First-principles data

Task: estimate the DFT-r2SCAN result for an O atom (bonded to 3 In; 2.96 Å from the defect) at an O vacancy holding one H (charge +1; as H on metal; the missing O was bonded to 4 In; nearest metals In at 2.2 Å, In at 2.2 Å, In at 2.4 Å, In at 2.6 Å and In at 3.6 Å) in amorphous In2O3 (remark: not checked against measurements; a learned potential made the glass; includes a lasting rearrangement of the glass; without the cell's charged background, about 0.2 eV higher per unit of positive charge; with the core hole its sign may differ).
Answer: ΔE_B(O 1s, initial state) with respect to the pristine-film O average -0.15 eV and ΔE_B(O 1s, initial state) with respect to the same site in the defect-free cell -0.12 eV

Task: estimate the DFT-r2SCAN result for an O atom (bonded to 1 In and 2 Ga; 3.09 Å from the defect) at an O vacancy holding two H (charge 0; as two H on metals; the missing O was bonded to 2 In, 1 Ga and 1 Zn; nearest metals Zn at 1.9 Å, Ga at 2.1 Å, In at 2.5 Å, In at 3.1 Å and In at 3.6 Å) in amorphous mixed oxide of indium, gallium and zinc in the atomic proportions 3:2:1 (remark: not checked against measurements; a learned potential made the glass; with the core hole its sign may differ).
Answer: ΔE_B(O 1s, initial state) with respect to the pristine-film O average 0.07 eV and ΔE_B(O 1s, initial state) with respect to the same site in the defect-free cell 0.00 eV

Task: estimate the DFT-r2SCAN result for an O atom (bonded to 2 In and 1 Zn; 3.67 Å from the defect) at an O vacancy holding one H (charge -1; as H on metal; the missing O was bonded to 1 In, 1 Ga and 1 Zn; nearest metals Ga at 1.4 Å, In at 1.7 Å, Zn at 2.2 Å, Zn at 3.3 Å and In at 3.5 Å) in amorphous form of InGaZnO4 (remark: not checked against measurements; a learned potential made the glass; metals trap two of the electrons, and in HSE06 such forms are almost never as stable as charge +1; without the cell's charged background, about 0.2 eV higher per unit of positive charge; with the core hole its sign may differ).
Answer: ΔE_B(O 1s, initial state) with respect to the pristine-film O average -0.45 eV and ΔE_B(O 1s, initial state) with respect to the same site in the defect-free cell 0.08 eV

Task: estimate the DFT-r2SCAN result for an O atom (bonded to 2 Ga and 2 Zn; 2.99 Å from the defect) at an O vacancy holding one H (charge +1; as H on metal; the missing O was bonded to 1 In, 1 Ga and 2 Zn; nearest metals Zn at 1.9 Å, Zn at 2.0 Å, Ga at 2.9 Å, Ga at 3.0 Å and In at 3.7 Å) in amorphous mixed oxide of indium, gallium and zinc in the atomic proportions 4:2:3 (remark: not checked against measurements; a learned potential made the glass; includes a lasting rearrangement of the glass; without the cell's charged background, about 0.2 eV higher per unit of positive charge; with the core hole its sign may differ).
Answer: ΔE_B(O 1s, initial state) with respect to the pristine-film O average 0.93 eV and ΔE_B(O 1s, initial state) with respect to the same site in the defect-free cell 0.14 eV

Q: What does DFT-r2SCAN give for an O atom (bonded to 4 In; 3.36 Å from the defect) at interstitial H (charge +1; as a hydroxyl; nearest metals Zn at 2.3 Å, In at 2.6 Å, In at 2.7 Å, In at 2.7 Å and Zn at 3.0 Å) in amorphous mixed oxide of indium, gallium and zinc in the atomic proportions 5:1:3 (remark: not checked against measurements; a learned potential made the glass; without the cell's charged background, about 0.2 eV higher per unit of positive charge; with the core hole its sign may differ)?
A: The ΔE_B(O 1s, initial state) with respect to the pristine-film O average is 0.06 eV and the ΔE_B(O 1s, initial state) with respect to the same site in the defect-free cell is 0.23 eV.

Task: estimate the DFT-r2SCAN result for an O atom (bonded to 1 In and 2 Ga; 2.51 Å from the defect) at interstitial H (charge -1; as H on metal; nearest metals In at 1.8 Å, Ga at 2.2 Å, Ga at 2.7 Å, Zn at 3.1 Å and In at 3.1 Å) in amorphous In-Ga-Zn oxide (In:Ga:Zn = 1:2:1) (remark: not checked against measurements; a learned potential made the glass; usually not the lowest form at this charge; without the cell's charged background, about 0.2 eV higher per unit of positive charge; with the core hole its sign may differ).
Answer: ΔE_B(O 1s, initial state) with respect to the pristine-film O average -0.09 eV and ΔE_B(O 1s, initial state) with respect to the same site in the defect-free cell -0.27 eV

Task: estimate the DFT-r2SCAN result for an O atom (bonded to 3 In and 1 Zn; 2.47 Å from the defect) at interstitial H (charge -1; as a hydroxyl; nearest metals Zn at 2.4 Å, In at 2.5 Å, Zn at 2.6 Å, In at 2.6 Å and Zn at 2.8 Å) in a-InZnO (In:Zn = 1:3) (remark: not checked against measurements; a learned potential made the glass; metals trap two of the electrons, and in HSE06 such forms are almost never as stable as charge +1; includes a lasting rearrangement of the glass; without the cell's charged background, about 0.2 eV higher per unit of positive charge; with the core hole its sign may differ).
Answer: ΔE_B(O 1s, initial state) with respect to the pristine-film O average -0.29 eV and ΔE_B(O 1s, initial state) with respect to the same site in the defect-free cell -0.04 eV

Task: estimate the DFT-r2SCAN result for an O atom (bonded to 3 In; to 3 In and 1 Ga without the defect; 2.55 Å from the defect) at an O vacancy (charge +2; the missing O was bonded to 2 In and 1 Ga; nearest metals In at 2.0 Å, In at 2.2 Å, Ga at 2.3 Å, In at 3.6 Å and Zn at 3.8 Å) in amorphous In-Ga-Zn oxide (In:Ga:Zn = 10:1:1) (remark: not checked against measurements; a learned potential made the glass; includes a lasting rearrangement of the glass; without the cell's charged background, about 0.2 eV higher per unit of positive charge; with the core hole its sign may differ).
Answer: ΔE_B(O 1s, initial state) with respect to the pristine-film O average -0.08 eV and ΔE_B(O 1s, initial state) with respect to the same site in the defect-free cell 0.03 eV